Computed values

GGA-PBEsol gives polar orthorhombic ZrO2 (space group Pca2_1) with 12.5% of the cations replaced by La and 6.25% by Mo (fully relaxed (zero stress), one Zr26La4Mo2O64 SQS realization, single ferroelectric domain, Voigt axes 1 ∥ long lattice vector and 3 ∥ P counted from fluorite) (remark: not checked against measurements; uncertain, as one strain is very soft) a piezoelectric constant d33 of -4.3 pm/V, a piezoelectric constant d31 of -5.7 pm/V, a piezoelectric constant d32 of -0.6 pm/V, a piezoelectric constant d15 of -2.6 pm/V and a piezoelectric constant d24 of 12.8 pm/V.
r²SCAN gives polar orthorhombic (Pca21) ZrO2 with Sr on 3.12% of the cation sites and Nb on 6.25% of the cation sites (stress-free, one quasi-random Zr29Nb2SrO64 cell, single domain, axis 1 the long one and 3 along the polarization as counted from fluorite) (remark: not checked against measurements) a piezoelectric constant d33 of -1.9 pm/V, a piezoelectric constant d31 of -5.5 pm/V, a piezoelectric constant d32 of -3.0 pm/V, a piezoelectric constant d15 of -3.9 pm/V, a piezoelectric constant d24 of 10.2 pm/V and a piezoelectric constant d33,f of a clamped film (along c) of -4.35 pm/V.
HSE predicts that lithium- and titanium-codoped wurtzite GaN, with 8.33% and 16.7% of cation sites occupied, respectively (stress-free, Ga36Ti8Li4N48 SQS supercell, one configuration, monodomain) (remark: the same calculation in r2SCAN+rVV10 missed its lab check) has a piezoelectric constant d33 of 4.4 pm/V, a piezoelectric constant d31 of -1.7 pm/V, a piezoelectric constant d15 of -2.1 pm/V and a piezoelectric constant d33,f of a clamped film (along c) of 3.23 pm/V.
HSE predicts that Pca21-phase HfO2 with calcium on 3.12% of its cation sites, 1.56% of its O sites vacant to compensate and a further 3.12% vacant without compensation (fully relaxed (zero stress), one Hf31CaO61 SQS realization, single ferroelectric domain, Voigt axes 1 ∥ long lattice vector and 3 ∥ P counted from fluorite) (remark: not checked against measurements) has a piezoelectric constant d33 of -2.0 pm/V, a piezoelectric constant d31 of -3.1 pm/V, a piezoelectric constant d32 of -1.5 pm/V, a piezoelectric constant d15 of -3.3 pm/V, a piezoelectric constant d24 of 5.3 pm/V and a piezoelectric constant d33,f of a clamped film (along c) of -3.36 pm/V.
r2SCAN+rVV10 predicts that ZrO2 (orthorhombic, Pca21, polar) with 3.12% of the anions replaced by N and 3.12% by Cl (unstressed Zr32O60N2Cl2 supercell, single-domain, long axis labelled 1, positive 3 along the polarization relative to the fluorite parent phase) (remark: not checked against measurements) has a piezoelectric constant d33 of -2.4 pm/V, a piezoelectric constant d31 of -2.7 pm/V, a piezoelectric constant d32 of -3.5 pm/V, a piezoelectric constant d15 of -3.6 pm/V, a piezoelectric constant d24 of 7.8 pm/V and a piezoelectric constant d33,f of a clamped film (along c) of -4.38 pm/V.
r²SCAN gives vacancy-compensated Tm-doped Pca2₁ HfO2, Tm on 6.25% of cation sites and vacancies on 1.56% of O sites (fully relaxed (zero stress), one Hf30Tm2O63 SQS realization, single ferroelectric domain, Voigt axes 1 ∥ long lattice vector and 3 ∥ P counted from fluorite) (remark: not checked against measurements) a piezoelectric constant d33 of -1.5 pm/V, a piezoelectric constant d31 of -3.1 pm/V, a piezoelectric constant d32 of -1.8 pm/V, a piezoelectric constant d15 of -3.0 pm/V, a piezoelectric constant d24 of 6.6 pm/V and a piezoelectric constant d33,f of a clamped film (along c) of -2.99 pm/V.